orthorhombic Mg<sub>2</sub>La<sub>3</sub>Ga (space group Cmmm, No. 65) by DFT (PBEsol) => E<sub>f</sub> -0.3 eV per atom
tetragonal Cs<sub>2</sub>PdH<sub>4</sub> (space group P4<sub>2</sub>/mnm, No. 136) by SOGGA (remark: doubtful: it includes the strain energy of another functional's geometry) => E<sub>f</sub> -0.3 eV per atom
orthorhombic Al<sub>5</sub>As<sub>3</sub>Sb<sub>2</sub> (space group Imm2, No. 44) by DFT (PBEsol) => reciprocal of the direction-averaged inverse hole effective mass 0.309 m₀, arithmetic mean of the Voigt and Reuss shear moduli 34.60 GPa, modulus of elasticity (Hill average) 87.82 GPa, Poisson's ratio (Voigt–Reuss–Hill average) 0.269, H<sub>V</sub> (empirical estimate) 5.225 GPa
tetragonal Ti<sub>4</sub>C<sub>5</sub> (space group I4/m, No. 87) by GFN1-xTB (tight binding) (remark: without LO-TO splitting) => highest optical phonon frequency at Γ 512 cm^-1
hexagonal KBeP (space group P-6m2, No. 187) by DFT-LDA => calculated band-gap energy 1.0 eV
tetragonal Ta<sub>3</sub>Ni (space group P4/mmm, No. 123) by DFT-LDA => D(E) averaged from about 0.2 eV below to about 0.2 eV above E<sub>F</sub> 0.992 states/eV per atom, avg. Fermi velocity v<sub>F</sub> 3.803 10⁵ m/s
tetragonal SbAlO<sub>2</sub>S (space group P4mm, No. 99) by HSE06+BSE => RI at 589 nm (incl. excitons) 3.085
orthorhombic GaAl<sub>2</sub>B<sub>2</sub>N<sub>5</sub> (space group Imm2, No. 44) by hybrid DFT (HSE06) => min. optical phonon freq. at Γ (imag. as negative) 187.2 cm^-1
tetragonal PdIrGe (space group P4/nmm, No. 129) by DFT (PBEsol) => D(E) averaged from about 0.2 eV below to about 0.2 eV above E<sub>F</sub> 0.688 states/eV per atom, C<sub>11</sub> 245.7 GPa, C<sub>12</sub> 144.1 GPa, C<sub>13</sub> 170.7 GPa, C<sub>33</sub> 289.9 GPa, C<sub>44</sub> -6.40 GPa
tetragonal ZrPtO<sub>4</sub> (space group I4<sub>1</sub>md, No. 109) by WC => calculated lowest direct bandgap 1.081 eV
monoclinic TaSn<sub>3</sub>S<sub>5</sub>TeSe<sub>2</sub> (space group Pm, No. 6) by hybrid DFT (HSE06) => D(E) averaged from about 0.4 eV below to about 0.4 eV above E<sub>F</sub> 0.152 states/eV per atom
orthorhombic In<sub>3</sub>GaSbAs<sub>3</sub> (space group Amm2, No. 38) by DFT (r2SCAN) (remark: without LO-TO splitting) => highest optical phonon frequency at Γ 231 cm^-1